Calculated properties

tetragonal P42/nmc Hf0.5Zr0.5O2 with Si substituting 6.25% of the cations, in-plane lattice fixed to the polar phase's (111) plane at +2% biaxial strain, most stable orientation of this phase, one Hf15Zr15Si2O64 special quasirandom structure | DFT (PBEsol) (remark: not checked against measurements; the tetragonal cell is distorted, and is tetragonal only on average) | short lattice constant of the pseudocubic cell: 5.042 Å | second-longest pseudocubic lattice parameter: 5.132 Å | max(apc, bpc, cpc): 5.201 Å